{"compound": "Pm-3m RbHgF3(100) on P63/mmc MoTe2(0001), fit 2", "method": "r2SCAN+rVV10 with HSE06 band edges", "valence-band offset (RbHgF3 minus MoTe2) [eV]": -0.725, "conduction-band offset (RbHgF3 minus MoTe2) [eV]": 0.290}
{"compound": "CdSnAs2(110)/trigonal SiO2(01-11) heterojunction", "method": "r2SCAN+rVV10 with HSE06 band edges", "valence-band offset (CdSnAs2 minus SiO2) [eV]": 3.90, "conduction-band offset (CdSnAs2 minus SiO2) [eV]": -3.77}
{"compound": "Cc Ga2Se3(010) on Fd-3m Si(110)", "method": "r2SCAN+rVV10 with HSE06 band edges", "valence-band offset (Ga2Se3 minus Si) [eV]": -1.04, "conduction-band offset (Ga2Se3 minus Si) [eV]": -0.100}
{"compound": "BiCuS2(001)/Cu2ZnGeTe4(100) heterojunction", "method": "r2SCAN+rVV10 with HSE06 band edges", "valence-band offset (BiCuS2 minus Cu2ZnGeTe4) [eV]": -1.07, "conduction-band offset (BiCuS2 minus Cu2ZnGeTe4) [eV]": -0.259}
{"compound": "I4/mmm Ba2PbO4(001) on Pm-3m SrZrO3(100)", "method": "r2SCAN+rVV10 with HSE06 band edges", "valence-band offset (Ba2PbO4 minus SrZrO3) [eV]": -0.0993, "conduction-band offset (Ba2PbO4 minus SrZrO3) [eV]": -2.54}
{"compound": "AlGaN2(100) [wurtzite (11-20)]/MgS(100) heterojunction", "method": "r2SCAN+rVV10 with HSE06 band edges", "valence-band offset (AlGaN2 minus MgS) [eV]": -0.00584, "conduction-band offset (AlGaN2 minus MgS) [eV]": 0.548}
{"compound": "Pmmm KAuO2(001) on P63/mmc MoTe2(0001), fit 2", "method": "r2SCAN+rVV10 with HSE06 band edges", "valence-band offset (KAuO2 minus MoTe2) [eV]": 0.0726, "conduction-band offset (KAuO2 minus MoTe2) [eV]": 1.76}
{"compound": "AlP(110)/GeS(100) heterojunction", "method": "r2SCAN+rVV10 with HSE06 band edges", "valence-band offset (AlP minus GeS) [eV]": -0.388, "conduction-band offset (AlP minus GeS) [eV]": 0.189}
{"compound": "Pca21 HfO2(100) on Pm-3m Ca3SnO(100)", "method": "r2SCAN+rVV10 with HSE06 band edges", "valence-band offset (HfO2 minus Ca3SnO) [eV]": -4.94, "conduction-band offset (HfO2 minus Ca3SnO) [eV]": 0.857}
{"compound": "RbCaF3(110)/GaAs(110) heterojunction", "method": "r2SCAN+rVV10 with HSE06 band edges", "valence-band offset (RbCaF3 minus GaAs) [eV]": -5.67, "conduction-band offset (RbCaF3 minus GaAs) [eV]": 1.74}
{"compound": "P-43m Cu3TaSe4(110) on Fd-3m Ge(110)", "method": "r2SCAN+rVV10 with HSE06 band edges", "valence-band offset (Cu3TaSe4 minus Ge) [eV]": -1.29, "conduction-band offset (Cu3TaSe4 minus Ge) [eV]": 0.433}
{"compound": "KCl(100)/YNiSb(100) heterojunction", "method": "r2SCAN+rVV10 with HSE06 band edges", "valence-band offset (KCl minus YNiSb) [eV]": -5.71, "conduction-band offset (KCl minus YNiSb) [eV]": 0.485}